Pb2SiGeO8 in Pm, monoclinic by LDA -> mean electron mass 0.31 electron masses
ordered WS1.5Se0.5 in Cm, monoclinic, two-dimensional structure, 2-layer slab by PBE+D3(BJ) (remark: doubtful) -> mean electron mass 0.53 electron masses
alpha-tin selenide by LDA -> mean electron mass 0.13 electron masses
Mg2WMoO8 in C2, monoclinic by GGA-PBE (remark: doubtful) -> mean electron mass 5.77 electron masses